Computed values

[r2SCAN+rVV10] bilayer of BiTeBr (Te-Bi-Br from the bottom) sliding from AbC AbC to AbC BcA stacking, stacking listed bottom to top, anions in uppercase (remark: not checked against measurements): sliding barrier (out of AbC BcA stacking) = 16.43 meV per unit cell, peak interlayer shear stress (out of AbC AbC stacking) = 271 MPa
[optB86b-vdW] parallel bilayer of MoSi2N4 sliding from AbBcBbA BcCaCcB to AbBcBbA CaAbAaC stacking, P = 1 GPa along the layer normal, ABC notation starting at the bottom, uppercase for anion sites (remark: not checked against measurements; this method probably binds layers somewhat too strongly): sliding barrier = 15.17 meV per unit cell, sliding barrier per area = 2.079 meV/Å²